First-principles data

At the DFT (r2SCAN) level, the Σ85 (13 1 0)[001] symmetric tilt grain boundary in bcc Mo (remark: not checked against measurements; may depend on the cell's size) shows a work of separation of 5.76 J/m². At the DFT (r2SCAN) level, the (43-71) twin grain boundary in WC-structure TaN (remark: not checked against measurements; a lower structure may exist) shows a work of separation of 3.89 J/m². At the RPBE level, the Σ = 11 (113) symmetrical tilt boundary about [1-10] in f.c.c. aluminum (remark: not checked against measurements) shows a work of separation of 1.59 J/m². According to RPBE, the (323) twin boundary in C11b WSi2 (remark: not checked against measurements) has a work of separation of 3.05 J/m². According to DFT (r2SCAN), the Σ3 (552)/(112)[1-10] asymmetric tilt grain boundary in CsCl-type IrAl (remark: not checked against measurements) has a work of separation of 3.47 J/m². According to RPBE, the Σ9 (221)[1-10] symmetric tilt grain boundary in bcc Fe (remark: not checked against measurements) has a work of separation of 3.12 J/m². At the DFT-PBEsol level, the Σ57 (227)[1-10] symmetric tilt boundary of a bcc tungsten bicrystal (remark: not checked against measurements) shows a work of separation of 5.48 J/m². According to DFT-PBEsol, the Σ13 (320)[001] symmetric tilt grain boundary in fcc Au (remark: not checked against measurements) has a work of separation of 2.10 J/m². According to RPBE, the Σ7 (312) twin boundary in B20 CoSi (remark: not checked against measurements) has a work of separation of 3.10 J/m². According to DFT-PBEsol, the Σ3 (552)/(112) asymmetric tilt grain boundary about [1-10] in RhAl (CsCl structure) (remark: not checked against measurements) has a work of separation of 3.32 J/m². According to DFT (r2SCAN), CsCl-type RuAl with a Σ13 (510)[001] symmetric tilt grain boundary (remark: not checked against measurements) has a work of separation of 3.94 J/m². At the DFT (r2SCAN) level, the CoSi2/O/CoSi2 stack (fluorite (111) leads, both Si-terminated, 8.2 O atoms/nm²) (listed from the bottom up, close-packed rows parallel, the two leads aligned) (remark: this method missed its lab check; an idealized interface; the parted faces rebuild; a lower structure may exist) shows a work of separation (at the weakest cut) of 1.66 J/m². At the hybrid DFT (HSE06) level, the MgO (B1) Σ3(55-7)/(-1-13)[1-10] ATGB (remark: not checked against measurements) shows a work of separation of 2.36 J/m². At the DFT-PBEsol level, the (31-41) twin boundary in zirconium with the hexagonal close-packed structure (remark: not checked against measurements; a lower structure may exist; may depend on the cell's size; the boundary is a wide layer) shows a work of separation of 3.24 J/m². According to RPBE, C at 12.3 atoms per nm² sandwiched by MnP-type NiSi(010) on either side (listed from the bottom up, close-packed rows parallel) (remark: the same calculation in r2SCAN missed its lab check; an idealized interface; the parted faces rebuild; a lower structure may exist) has a work of separation (at the weakest cut) of 1.96 J/m². At the RPBE level, the (33-64)[1-100] symmetric tilt grain boundary in hcp Ru (remark: not checked against measurements; a lower structure may exist; may depend on the cell's size) shows a work of separation of 4.27 J/m².